DFT results

Crystal & Symmetry & Case & Theory & ΔE$_f$ [eV atom⁻¹] & experimental value \\
\hline
orthorhombic W$_2$TaB$_4$ & Immm, no. 71 & - & DFT-r2SCAN & -0.51 & - \\
tetragonal Fe3B & I-4 & - & DFT-r2SCAN & -0.15 & - \\
cubic ZrIn$_{31}$N$_{32}$ & Pm$\bar{3}$m, no. 221 & - & DFT-r2SCAN & 0.01 & - \\
Bi15ScO24 & P1 & - & r²SCANh & -1.37 & - \\
tetragonal Fe$_2$LaSi$_2$ & I4/mmm, no. 139 & - & DFT-r2SCAN & -0.48 & - \\
rhombohedral calcium cyanamide (CaCN$_2$) & R$\bar{3}$m, no. 166 & - & r²SCAN+rVV10 & -1.06 & formation enthalpy -352 kJ/mol (298 K) \\
Ca8Pt7CF48 & R-3 & - & r²SCAN0 & -2.61 & - \\
SrV2O6 & C2/m & - & DFT-r2SCAN & -2.80 & - \\
BaHgS2 & Pmc21 & - & r²SCAN+rVV10 & -1.40 & - \\
cubic Ir$_{32}$N & P$\bar{4}$3m, no. 215 & spin-unpolarized & DFT-r2SCAN & 0.08 & - \\
perovskite SrIrO3 & Pnma & - & DFT-PBEsol & -1.68 & - \\
tetragonal PdMg$_{15}$S$_{16}$ & I4/mmm, no. 139 & spin-unpolarized & r²SCANh & -1.59 & - \\
rhombohedral thorium nitride fluoride (ThNF) & R$\bar{3}$m, no. 166 & - & DFT-r2SCAN & -3.13 & - \\
orthorhombic CoZrSc$_2$ & Pnma, no. 62 & - & DFT-PBEsol & -0.22 & - \\
tetragonal Ga$_8$In$_7$TiSb$_{16}$ & I$\bar{4}$2m, no. 121 & - & r²SCAN+rVV10 & -0.17 & - \\
trigonal SnGeTe$_3$ & P$\bar{3}$1m, no. 162 & - & DFT-r2SCAN & -0.16 & - \\
monoclinic ZrCu$_2$Te$_3$ & C2/m, no. 12 & - & r²SCAN+rVV10 & -0.60 & - \\
ScB3O6 & C2 & - & DFT-r2SCAN & -2.87 & - \\
rhombohedral Al$_3$ZnY$_2$ & R$\bar{3}$m, no. 166 & - & DFT-r2SCAN & -0.54 & - \\
tetragonal Ni$_{15}$Co$_4$Ta & P4/mmm, no. 123 & - & DFT-r2SCAN & -0.04 & - \\
tetragonal Sc$_{22}$Ge$_{20}$B & I4mm, no. 107 & spin-unpolarized & DFT-r2SCAN & -0.86 & - \\
monoclinic Sb$_3$AsTe$_6$ & P2$_1$/m, no. 11 & - & DFT-r2SCAN & -0.06 & - \\
hexagonal InLa$_2$ & P$\bar{6}$m2, no. 187 & - & DFT-r2SCAN & -0.49 & - \\
La4Se7S & P1 & - & r²SCAN+D4 & -2.06 & - \\